[LAK ΔSCF on r²SCAN geometries] amorphous In-Zn oxide (In:Zn = 1:2), O atom (neighbours Zn at 1.91 Å (which has 4 O), Zn at 2.00 Å (5 O), In at 2.11 Å (6 O), Zn at 2.40 Å (5 O)), defect-free, quenched sample 3 (remark: not checked against measurements; a learned potential made the glass): O 1s BE shift vs. mean O BE of the defect-free film = -0.86 eV
[HSE06] monoclinic HfO2, Zr substituting for Hf paired with F substituting for O (Zr_Hf–F_O), in its lowest form at each charge (remark: its two charges lie on unlike sites or axes; not checked against measurements): (0/-1) thermodynamic transition level above the valence band edge = 5.61 eV, rate of change with pressure of ET − EV for the (0/-1) level = 11 meV/GPa, pressure coefficient of EC − ε(0/-1) = -10 meV/GPa
[r2SCAN] TiO2 (P42/mnm), rutile-type structure, in tension along [110], other stresses relaxed (remark: past the first instability in r2SCAN): separation of the titanium–oxygen neighbours most extended by the load at 13.8% applied tensile strain = 2.360 Å, separation of the titanium–oxygen neighbours most extended by the load at 15% applied tensile strain = 2.404 Å, separation of the titanium–oxygen neighbours most extended by the load at 17.5% applied tensile strain = 2.488 Å, separation of the titanium–oxygen neighbours most extended by the load at 20% applied tensile strain = 2.575 Å
[rev-vdW-DF2] clean rutile SnO2(110), ordered monolayer of the thiol C7H8S (R-SH → RS* + H*, R = benzyl, H* on a surface anion), 4.66 molecules per nm², 2 per cell (remark: this kind of calculation missed its lab check; sensitive to the slab's thickness): coating thickness t (highest atom of the surface before coating to highest atom of the monolayer, H ignored) = 6.1 Å
[transition-state theory with Eckart tunneling on ωB97M-V//ωB97X-D3(BJ)] the gas-phase protolysis WO(OH)2F2 + H2O → WO(OH)3F + HF (remark: this method missed its lab check on rates): log10(k∞/cm³ molecule⁻¹ s⁻¹) at 100 °C = -14.9, log10(k∞/cm³ molecule⁻¹ s⁻¹) at 200 °C = -14.8, log10(k∞/cm³ molecule⁻¹ s⁻¹) at 300 °C = -14.7, log10(k∞/cm³ molecule⁻¹ s⁻¹) at 400 °C = -14.6
[r²SCAN on HSE06 geometries] GaN, Ge substituting for Ga paired with Fe substituting for Ga (Ge_Ga–Fe_Ga), charge +1, spin 5/2, about Cs symmetry, nucleus: Ge with 4 N at 1.88 Å, part of the defect, 3.2 Å from the atom with the most spin (remark: the isotropic part lacks core polarization): ⁷³Ge Fermi contact hyperfine interaction = -1.25 MHz, ⁷³Ge anisotropic hf coupling A_aniso (A∥ = A_iso + 2A_aniso) = -0.14 MHz
[PBE0-D3(BJ)/SMD//B3LYP-D4] Si(NH2)2(OH)-N(SiH3)2 + HO2⁻ (O-O intact) in aqueous solution, Si-N bond cleavage (silicon nitride cluster model), 3 further explicit waters, etchant at 1 mol/L, associative path (remark: this method missed its lab check): G_rel of the reactant complex (RC) at 25 °C, with the infinitely separated reactants set to zero = -9.1 kJ/mol, ΔG_TS1 relative to the sum of the isolated reactants (Si–O bond making, T = 25 °C) = 50.0 kJ/mol, ΔG(INT1, adduct) at 25 °C relative to separated reactants = 3.6 kJ/mol, Gibbs energy ΔG of the 2nd intermediate (addition complex) relative to the infinitely separated reactants at 25 °C = 52.6 kJ/mol, G_rel of the 3rd TS (Si-N bond-breaking step, T = 25 °C, zero at isolated reactants) = 56.4 kJ/mol, Gibbs free energy of the product complex relative to the separated reactants at 25 °C = -21.3 kJ/mol
[DLPNO-CCSD(T)/CBS//B3LYP-D4 plus ωB97M-V/SMD solvation] reaction HF + Al(OH)2(NHAlF2(H2O))(H2O) → Al(OH)2(NH2)(H2O) + AlF3(H2O) in water, undissociated molecules at 1 mol/L in pure water, no explicit solvent (remark: checked against only a few measurements; the continuum hydrates HF too weakly): ΔG of reaction (25 °C) = -88.2 kJ/mol